RPBE run on a 3-atom Ti cluster on Ti(0001), lowest form found, unreacted with the surface (remark: the same calculation in r2SCAN+rVV10 missed its lab check; the slab's magnetism may be an artefact) finished: island binding energy per atom with respect to well-separated adatoms (> 0 if bound) = 0.33 eV, detachment energy of one atom to an isolated adatom = 0.72 eV, excess energy per atom relative to the bulk metal = 0.38 eV, cohesive energy per atom of the adsorbed cluster, including its bonding to the surface, vs. free atoms (positive = bound) = 4.43 eV
r2SCAN+rVV10 run on bilayer α-In2Se3 (tetrahedral sides facing each other) sliding from AcBbA BcCaB to AcBbA CaAbC stacking, layers pressed together at 1 GPa, registry given from bottom to top, anions as capital letters (remark: not checked against measurements) finished: magnitude of the electrostatic potential step across a lone α-In2Se3 layer on this lattice = 1.364 V, second-order 2D elastic constant C11 of a single sheet = 75.8 N/m, second-order 2D elastic constant C12 of a single sheet = 30.2 N/m